When the reaction Ge-H* + Zr(NMe2)4 → Ge-NMe2* + ZrH(NMe2)3 (ligand's swap with surface hydrogen) on Ge(100)-(2×1):H, one H per surface dimer atom (A = 1.28 nm² per surface cell) is calculated with HSE06-D3(BJ)//r2SCAN+rVV10 (remark: not checked against measurements), the adsorption energy of the reactant before it reacts (negative values mean binding) is -0.85 eV, the energy of reaction between isolated reactants and isolated products is 0.77 eV, the E_rxn with the gaseous product still adsorbed, relative to the separated reactants is -0.52 eV and the E_des of the gaseous product is 1.29 eV. We ran TASK on an O vacancy with 2 of its neighboring O swapped for 2 N, near the a-Al2O3/a-InGaZnO4 interface (distance from interface 1 into the amorphous Al2O3: 0.6 Å) (remark: one site in one model; shallow levels aren't counted; involves a charge at which two N have bonded as N2 or its anion; includes a wider rearrangement of the stack) and found that its stable charge state at the a-InGaZnO4 VBM is 6 e. When an O atom (bonded to 2 Ga and 1 Zn at 1.81 to 2.03 Å) in amorphous Ga-Zn oxide (Ga:Zn = 5:1) (defect-free, quenched sample 3) is calculated with HSE06 on r2SCAN geometries (remark: such values missed their lab check; a learned potential made the glass), the ¹⁷O C_Q is 4.57 MHz. When Zn on Si's site in 4H-SiC in P63mc (on the hexagonal site of Si, net spin 2 μB at charge 0 and 1 μB at charge -1, in a metastable form at charge 0 and -1) is calculated with DD-r2SCAN (remark: the spin is unsure; the carrier changes its orbital on the way; such barriers missed their lab check, and real ones can be far lower), the Marcus hole-capture barrier, q = -1 is 0.23 eV. We ran r2SCAN on Pb_Al in monoclinic InAl7N8 in Cm (atomically ordered alloy, substitution at the 2a Wyckoff site, 4 neighbouring N atoms, average site–N distance 1.91 Å) and found that its unpaired-electron count n_unp at a net charge of +1 is 0.0, its unpaired-electron count n_unp at a net charge of 0 is 1, its unpaired-electron count n_unp at a net charge of -1 is 0.0 and its Pb local moment for q = 0 (PAW sphere) is 0.14 Bohr magnetons. When an O atom (bonded to 3 Hf at 2.04 to 2.10 Å; 2.5 Å from the defect's centre; 3.3 Å into the amorphous HfO2 from the SiO2/HfO2 interface nearest the channel's upper face) at an O vacancy (charge 0; 1.1 Å into the amorphous HfO2 from the SiO2/HfO2 interface nearest the channel's upper face) in a stack of HfO2/SiO2 on Si(001) is calculated with PBEsol ΔSCF on HSE06 geometries (remark: atoms' shifts narrowly missed their lab check; one small model of the interface; without the defect, a final state kept from drawing electrons into an empty level; a final state kept from drawing electrons into an empty level), the change in the same atom's O 1s binding energy on introducing the defect is 0.05 eV, the initial-state component of the O 1s CLS vs. the same atom in the defect-free cell is 0.16 eV and the final-state component of the O 1s CLS vs. the same atom in the defect-free cell is -0.11 eV. When the TS for gas-phase activation of N2H4 by Ir(CH2CHCH2)(CO)3 via oxidative addition to form Ir(CH2CHCH2)(NH2)2(CO)3 (reaction path with 2S+1 = 1) is calculated with ωB97X-D3(BJ), the imag. freq. (abs. value) is 679 cm⁻¹, the Hirshfeld charge of the first reactant fragment is -0.09 e and the magnitude of the summed atomic spin populations of the first reactant is 0.23. When N_C-Al_C in cubic diamond (carbon) (charge +1, spin 1/2, about Cs symmetry, nucleus: N with 3 C at 1.50 to 1.51 Å and 1 Al at 1.76 Å, part of the defect, 2.9 Å from the atom with the most spin) is calculated with HSE06 (remark: probably depends on the cell's size), the ¹⁴N A-tensor eigenvalue of smallest magnitude is -0.52 MHz, the intermediate-magnitude principal value of the ¹⁴N hyperfine tensor is -1.33 MHz, the A(¹⁴N) principal value (largest in magnitude) is -1.46 MHz and the core contribution to A_iso(¹⁴N) is -0.21 MHz. We ran HSE06 ΔSCF on r2SCAN+rVV10 geometries on an F atom (bonded to 3 In of the surface) of reacted MoF6 (split into F5MoO (with O from the slab, on In) and F (on In)) on C-type (bixbyite) In2O3(111) without adsorbates (adsorption density 0.56 nm⁻²) (remark: not checked against measurements; other products may be lower) and found that its F 1s core-electron binding energy shift (ΔCEBE) relative to F bound to Mo in an isolated MoF6 molecule is -3.68 eV. When S_O-N_O in zincite (zinc monoxide) (charge 0, spin 1/2, about Cs symmetry, nucleus: Zn with 2 O at 1.95 Å, 1 N at 1.98 Å and 1 S at 2.26 Å, 1.98 Å from the atom with the most spin) is calculated with HSE06 (remark: the isotropic part lacks core polarization), the ⁶⁷Zn principal hyperfine coupling constant (smallest in magnitude) is -5.44 MHz, the ⁶⁷Zn principal hyperfine coupling constant (intermediate in magnitude) is -21.4 MHz and the principal component of A(⁶⁷Zn) with the largest absolute value is -27.8 MHz. We ran RPBE//r2SCAN+rVV10 on the etch step *RuI + *I → RuI2(g) (the Ru is an adatom, and takes I from the terrace) on Ru(0001) with 1.0 I/nm² on the terrace (surface area of 1.01 nm² per cell) (remark: not checked against measurements; its electronic state is in doubt; the initial surface has a lower form) and found that its ΔE_rxn before desorption of the products is -0.06 eV. When a Cl atom (in Cl3W; bonded to W, and to 3 Ta of the surface; one of 3 alike) of the adsorbed product of the step WCl4* → WCl3* + Cl* (earlier: WCl5 dissociates at its bond to Cl) on bare Ta(110) (coverage 0.81 per nm²) is calculated with r2SCAN ΔSCF on r2SCAN+rVV10 geometries (remark: its lab check passed, but had no case like this; the product may have lower forms), the Cl 2p3/2 binding energy (referenced to the Fermi level, calibrated to one measured line) is 200.13 eV. When Ge_Y-Ge_Y in cubic yttrium(III) oxide in Ia-3 (charge -2, on the Y site with 6 O at 2.25 to 2.33 Å and the Y site with 6 O at 2.28 Å, atom: Ge with 3 O at 1.91 to 2.03 Å, part of the defect) is calculated with r2SCAN, the net Bader charge on Ge in the ground state is 1.26 e. We ran RPBE on hexagonal HfOsP in P-62m (remark: not checked against measurements; the lattice has imaginary phonons at 295 K in one or more functionals) and found that its total Fermi surface area, summed over both spins is 19.1 Å⁻², its average Fermi velocity is 3.25 ×10⁵ m/s and its electronic density of states at the Fermi energy, N(E_F) is 0.720 states/(eV atom). When Al on Hf's site next to In on Hf's site in monoclinic HfO2 in P21/c (charge -1, spin 1/2, about C1 symmetry, nucleus: In with 6 O at 2.09 to 2.37 Å, part of the defect, 2.66 Å from the atom with the most spin) is calculated with r2SCAN on HSE06 geometries (remark: this charge is never the stable one; the isotropic part lacks core polarization), the isotropic part of the ¹¹⁵In hyperfine interaction is -52.6 MHz and the axial component of the ¹¹⁵In hyperfine tensor, (A∥ − a_iso)/2 is 3.52 MHz. When the gas-phase dissociative ionization e⁻ + SiF2(SMe) → SiF2 + SMe⁺ (rearranged) + 2 e⁻ is calculated with r2SCAN-D4//ωB97X-D3(BJ) (remark: not checked against measurements), the thermochemical threshold at 0 K is 9.90 eV.